First-principles data

TMIn precursor adsorbed on a bare (110)-oriented RuO₂ substrate, non-dissociative adsorption, θ = 0.85 nm⁻²
functional: rev-vdW-DF2
remark: at best metastable, as a reacted form is lower in r2SCAN+rVV10
shortest C-Ru bond length between adsorbate and surface: 2.56 angstrom

CH₃CHI on CH₃-precovered Ru(0001) (5.9 CH₃/nm²), 1.02 nm² surface supercell
functional: rev-vdW-DF2
remark: an adsorbed state may be short-lived
minimum adsorbate–surface C–Ru distance: 2.14 angstrom
minimum adsorbate–surface I–Ru distance: 2.73 angstrom
d(C–H) in the adsorbate: 1.10 angstrom
d_C–C of the adsorbed species: 1.52 angstrom
d(C–I) in the adsorbate: 2.24 angstrom